First-principles data

Task: estimate the HSE06 result for MnIn$_2$S$_2$Se$_2$ [P1, no. 1].
Answer: theoretical E$_{gap}$ 2.04 eV

Task: estimate the HSE06 result for TaWN2 [Pmc21].
Answer: theoretical E$_{gap}$ 0.00 eV

Task: estimate the r2SCAN+SOC result for In$_3$Al$_2$Sb$_2$As$_3$ [R3m, no. 160] (remark: doubtful: it includes the strain energy of another functional's geometry).
Answer: E$_{form}$ -0.34 eV per atom

Q: What does SevenNet-l3i5 (machine-learned potential) give for V$_2$Ru$_2$CoPt$_3$ [Fmmm, no. 69]?
A: The G$_{VRH}$ is 98.56 GPa, the E$_{VRH}$ is 261.6 GPa, the frequency of the highest optical mode at Γ in the computed cell is 252.8 1/cm, the ν (Hill average) is 0.327, the v$_L$ (polycrystal) is 5.206 km s⁻¹ and the transverse sound velocity v$_t$ of the polycrystalline aggregate is 2.638 km s⁻¹.